Calculated properties

DFT-LDA gives Ba2TiTaO6 (P4/mmm) a mean atomic volume of 12.8 Å3/atom.